DFT results

* ordered CdS0.5Se0.5 (Pmn21): Stillinger-Weber (force field) lowest optical phonon at the zone centre (negative if imaginary) 81.37 cm⁻¹
* anti-Ruddlesden-Popper Sr4P2O, +4.5% biaxial strain in the (001) plane, other dimensions held: PBE hole mass (harmonic mean over directions) 0.484 m_e, mean in-plane stress, positive in tension 4.431 GPa